Computed values

AsGa, Fe dopant on a Ga site, under the most favourable growth conditions for the dopant, Δμ_Fe = -0.04 eV and Δμ_Ga = -0.73 eV relative to the elemental phases / r²SCAN with HSE06 band edges (remark: not checked against measurements) / E_f(q = 0, E_F = E_VBM): 0.93 eV / E_f(q = -1, E_F = E_VBM): 1.59 eV / E_f(q = -2, E_F = E_VBM): 3.13 eV / defect formation energy at mid-gap: 0.91 eV
β-Ga2O3 in C2/m, monoclinic, Re dopant on a Ga site, 4i Wyckoff site, 6 O neighbours, mean distance 2.00 Å / G0W0 from r²SCAN + r²SCAN relaxation energies (remark: spin-orbit coupling matters here, and is left out; less sure for a partly filled d or f shell; an unsure finite-size correction; the carriers may be the host's own; a charge may not be stable; the host's gap may be too narrow; not converged with the cell's size; not checked against measurements) / (+3/+4) charge transition level above the VBM: 0.45 eV
a free-standing (011) film of 8 cation layers cut from polar orthorhombic (Pca21) HfO2, polar axis c, in-plane lattice relaxed, with areas as cut, bare, faces named by its polarization as cut / r²SCAN+rVV10 (remark: not checked against measurements; the film left that phase as it relaxed, and what it became depends on the search) / effective coordination number (ECN) in cation layer 1, counting from the positively polarised face: 5.9 / effective coordination number (ECN) in cation layer 2, counting from the positively polarised face: 6.7 / effective coordination number (ECN) in cation layer 3, counting from the positively polarised face: 6.6 / effective coordination number (ECN) in cation layer 4, counting from the positively polarised face: 6.6 / effective coordination number (ECN) in cation layer 5, counting from the positively polarised face: 6.6 / effective coordination number (ECN) in cation layer 6, counting from the positively polarised face: 6.6
gaseous Rh(Me-amd)(C2H4)2, name: (N,N'-dimethylacetamidinato)bis(ethylene)rhodium / B2GP-PLYP-D3(BJ)//ωB97X-D3(BJ) (remark: not checked against measurements; spin-contaminated) / negative-ion vertical detachment energy: 2.46 eV
aqueous conversion of [Ge(H2O)4]²⁺ (distorted seesaw, singlet) to [Ge(H2O)3]²⁺ (trigonal pyramidal, singlet), water in the balanced reaction taken as liquid / ωB97M-V/SMD//B3LYP-D4 with no outer waters (remark: not checked against measurements) / standard Gibbs free energy change at 25 °C: 7.1 kJ/mol
a Si dangling bond (backed by two Si and one O) with added OH near the interface of La-doped HfO2/SiO2 on Si(001), 0.4 Å into the Si from interface 4, the lower (001) face of Si against SiO2 / HSE06 (remark: one site in one model) / total spin magnetic moment (q = 0): 0.00 Bohr magnetons
Si0.5Ge0.5(100)(2×1) at 1 ML Cl coverage (one Cl on each dimer atom), PCl3 adsorbed, slab cell with a surface area of 1.22 nm² / optB88-vdW//r²SCAN+rVV10 (remark: not checked against measurements; one random arrangement of the alloy) / molecular adsorption energy (negative if bound): -0.40 eV
amorphous InGaZnO4 of low density (5.24 g/cm³), Ga atom (neighbours O at 1.80, 1.82 and 1.84 Å; H at 1.70 Å; nearest metal Ga at 3.11 Å; 1.7 Å from the defect) at an O vacancy holding one H (charge +1; as H on metal; the missing O was bonded to 2 Ga and 2 Zn; nearest metals Ga at 1.8 Å, Ga at 1.9 Å, Zn at 2.6 Å, Zn at 3.3 Å and Zn at 3.6 Å) / r2SCAN (remark: such values missed their lab check; a learned potential made the glass) / nuclear quadrupole coupling constant C_Q of ⁷¹Ga: -19.4 MHz / quadrupolar asymmetry: 0.73
hexagonal HfPRu / RPBE + Boltzmann transport (remark: the same calculation in r2SCAN missed its lab check; the phonons aren't converged; the lattice has imaginary phonons at 295 K in one or more functionals; the mean free path is too short for Boltzmann transport to be reliable) / electron mean free path λ along a at 295 K, from the ρλ product and the phonon-limited resistivity: 0.534 nm / c-axis electron mean free path at 295 K, ρλ/ρ_ph: 0.670 nm / current-weighted electron mean free path along the a axis at 295 K: 0.670 nm / current-weighted average electronic mean free path in the c direction at 295 K: 0.903 nm
α-quartz O2Si, F–P defect pair (F_O–P_Si), C1-symmetric defect with net charge 0 / PBEsol at r²SCAN's lattice / average distance between the defect P atom and 3 neighboring O atoms: 1.636 Å / length of the defect's F-Si bond: 1.583 Å
Cu segregant at the N-terminated Mo(110)/TiN(111) coincidence interface, one solute atom per 0.98 nm², with TiN strained 0.2% and -2.7% to fit a 14:13 surface-cell match at 0.8° rotation / PBEsol (remark: the same calculation in r2SCAN missed its lab check; an idealized interface, with no sites tried inside the TiN; the fracture surfaces are metastable) / Rice-Wang embrittlement energy per solute atom, signed negative for embrittlers and positive for cohesion enhancers, solute ending up on the Mo fracture surface: -1.08 eV
Ir(111), with a quarter layer of O in fcc hollows (2×2), C atom (bonded to F, and to O and Ir of the surface) of intact adsorbed CF, coverage 0.98 per nm² / r²SCAN+rVV10 (remark: at best metastable, as a reacted form is lower; a bond of the surface opens) / C–F bond length: 1.32 Å / d(C–O_surf): 1.25 Å / d(C–Ir_surf): 1.96 Å / vertical position with respect to the top non-H surface atom prior to adsorption: 0.7 Å
CHC(CF3)O* → CHC(CF2)O* + F* on Cu(111) / rev-vdW-DF2 (remark: this method missed its lab check) / E_TS − E_IS, with the adsorbed reactant as initial state: 0.99 eV
solid Ga2(C4H7O3)2(Me)4 (C4H7O3 has SMILES COC(=O)C(C)[O-]), molecular crystal, space group P21/c, Z = 2 in the primitive cell / rev-vdW-DF2 / average Ga-O bond distance: 2.018 Å / average Ga-C bond distance: 1.969 Å / closest intermolecular O···H contact: 2.45 Å / shortest intermolecular hydrogen–hydrogen contact distance: 2.27 Å / closest intermolecular C···H contact: 2.87 Å / closest intermolecular Ga···C contact: 4.23 Å
amorphous Al2O3 surface with an OH density of 7.2 nm⁻², reaction [C6H4N3]* + MoO2Cl2 → Cl* + [C6H4N3]MoO2Cl at a full inhibitor layer of benzotriazole (bound by benzotriazole + OH* → C6H4N3* + H2O; 3.6 per nm²), slab cell with a surface area of 1.11 nm² / r²SCAN+rVV10 (remark: not checked against measurements; one patch of a glass that a learned potential made; the slab has a lower form) / adsorbed-product state energy with respect to the isolated reactants: -0.15 eV / reaction energy to the fully separated products, referenced to the separated reactants: 0.87 eV
PtAl2 in Fm-3m, (221) surface, outer planes as cut: Pt/Al2/Pt/Al2 at depths of 0.0/0.5/1.0/1.5 Å / rev-vdW-DF2 (remark: not checked against measurements) / work function: 4.53 eV
clean Ru(0001), reaction Ru(chd)(CO)3 → Ru(chd)(CO)2* + CO* (Ru(chd)(CO)3 = tricarbonyl(1,3-cyclohexadiene)ruthenium) at a full inhibitor layer of butylphosphonic acid (bound by BuPO3H2 → PC4H10O3* + ½ H2; 5.7 per nm²), 10 Pa gas pressure, 1.57 nm² cell / transition-state theory on r²SCAN+rVV10 (remark: not checked against measurements; a surface atom is drawn up, over an unknown barrier; from a constrained structure, not a true saddle; other bonds change too; the reference layer relaxed to a lower form; the top may be a constrained point on the way into the layer; with estimated vibrations) / Arrhenius activation energy for reaction from the adsorbed state (250 °C): 6.35 eV / log k (base 10, k in s⁻¹) for the surface reaction from the adsorbed state at 250 °C: -51.0 / log10 of the reactive sticking coefficient at 250 °C: -64.4
O/TiN(111) (1 ML in bulk-continuation N sites, 1/3 of the O present as OH), C atom (in C4H8O; bonded to 3 H and C) of reacted butanal (turned into C4H9O2 (with OH from the slab, on Ti)), adsorbed at an areal density of 1.08/nm² / RPBE ΔSCF on r²SCAN+rVV10 geometries (remark: its lab check passed, but had no case like this; an idealized termination; other products may be lower; the hole is probably overscreened in this small cell) / C 1s binding energy (referenced to the Fermi level, calibrated to one measured line): 285.53 eV
gas-phase reaction Si(NMe2)3(OMe) → Si(NMe2)2(OMe) + NMe2 / a collision-limit estimate on r²SCAN-D4//PBE0-D3(BJ) (remark: not checked against measurements) / upper limit of log10 k∞ (k∞ in s⁻¹) at 200 °C: -21.1 / upper limit of log10 k∞ (k∞ in s⁻¹) at 300 °C: -13.9 / upper limit of log10 k∞ (k∞ in s⁻¹) at 400 °C: -8.8
bare RuAl(110), surface Ru atom (bonded to 6 Al and 4 Ru, and to 2 C of the adsorbate; 0.2 Å above the adsorbate-free surface's top heavy atom; one of 2 alike) beside intact adsorbed Cr(CO)6, coverage 1.00 per nm² / RPBE ΔSCF on r²SCAN+rVV10 geometries (remark: its lab check passed, but had no case like this; its calibration, in a metal, may not carry over; at best metastable, as a reacted form is lower) / Ru 3d5/2 binding energy (referenced to the Fermi level, calibrated to one measured line): 279.22 eV
amorphous In-Zn oxide (In:Zn = 5:1), O atom (bonded to 3 In; to 4 In without the defect; 2.99 Å from the defect) at interstitial H (charge +1; as a hydroxyl; nearest metals In at 2.5 Å, In at 2.7 Å, In at 2.8 Å, In at 2.8 Å and In at 2.9 Å) / r2SCAN (remark: such values missed their lab check; a learned potential made the glass; the sign means little, as η is near 1) / ¹⁷O NMR quadrupolar coupling parameter C_Q: 2.26 MHz / quadrupolar asymmetry: 0.96
gas-phase IrH(CO)3 fragmentation yielding IrH(CO)2 and CO / r²SCAN-D4//ωB97X-D3(BJ) (remark: not checked against measurements) / bond dissociation energy at 0 K: 2.16 eV
gas-phase reaction TiBr4 + NH3 → TiBr3(NH2) + HBr / transition-state theory on CCSD(T)//PBE0-D3(BJ) (remark: not checked against measurements; the barrier from the reactants' complex may be much higher) / common logarithm of the pseudo-unimolecular rate constant in s⁻¹ at 200 °C with the co-reactant at 100 Pa: -6.0 / common logarithm of the pseudo-unimolecular rate constant in s⁻¹ at 300 °C with the co-reactant at 100 Pa: -4.4 / common logarithm of the pseudo-unimolecular rate constant in s⁻¹ at 400 °C with the co-reactant at 100 Pa: -3.2
reaction Mo(EtCp)2* → Mo(EtCp)* + (EtCp)* on Mo(110) / harmonic transition-state theory on optB88-vdW//rev-vdW-DF2 (remark: the same calculation in rev-vdW-DF2 missed its lab check on barriers) / decadic logarithm of the forward rate coefficient in s⁻¹ at 200 °C: 8.4 / decadic logarithm of the forward rate coefficient in s⁻¹ at 300 °C: 9.2 / decadic logarithm of the forward rate coefficient in s⁻¹ at 400 °C: 9.8 / log10 k_b (s⁻¹ per site, unit coverages) at 300 °C: 9.6